r2SCAN predicts that TiZrAg [I4mm] has a volume of 19.1 Å³ per atom. HSE06 gives ZrNb<sub>2</sub>Mn [Immm] (remark: without LO-TO splitting) a highest zone-center phonon frequency of 246 cm⁻¹. PET-OMAD-S+D3(BJ) (machine-learned potential) predicts that ordered Mg<sub>0.4</sub>Zn<sub>0.6</sub>O [I-4m2] (at 3 GPa) has a volume of 11.4 Å³ per atom. LDA gives chalcopyrite CuGaSe<sub>2</sub> (+1.6% uniaxial strain along [100]) (remark: doubtful: the gap is so narrow that the bands may be crossed or inverted) a calculated smallest direct gap of 0.059 eV. Experiment gives unstrained CuGaSe2 (chalcopyrite, I-42d) a band gap of 1.72 eV.